First-principles data

Ca2HfO4 (calcium hafnium oxide) (Pmc2_1), compare: mixture by LDA against the same mixture relaxed again -> ΔE_LDA vs. competing-phase mixture 58 meV/atom
1T-hafnium(IV) selenide (P-3m1) by r2SCAN+rVV10 -> mean atomic volume 25.2 Å³/atom
KCu3O4 (potassium copper oxide) (Pm-3n), (211) surface plane by r2SCAN+U+rVV10 -> surface energy σ 0.37 J/m^2
indium(II) selenide (InSe) (Pnnm) by r2SCAN+rVV10 -> calculated band gap 0.88 eV; vs experiment: InSe (γ, R3m): band gap 1.29 eV
NiAs-type PtSb (P63/mmc), (11-20) surface by r2SCAN -> work function Φ 4.71 eV
Na8Au2Te5Cl30(001) slab (P-1), slab: large by the study of adsorption in HSE06 (starting from r2SCAN+rVV10's structures) -> adsorption energy E_ads of CO calculated with the HSE06 hybrid functional -0.63 eV
Ba2Al2Se5 (barium aluminum selenide) (Pbca) by r2SCAN+rVV10 -> ρ 4.67 g cm⁻³, energy relative to the most stable decomposition products 5 meV/atom, E_coh 4.54 eV atom⁻¹
Cs2CoAl4Si2 (I4/mmm) by r2SCAN+rVV10 -> largest local moment 0.79 μB, μ_0M 0.00 T, absolute spin polarisation at the Fermi level 0.00 %, energy of the lowest non-ferromagnetic order relative to the ferromagnetic state -49 meV per magnetic atom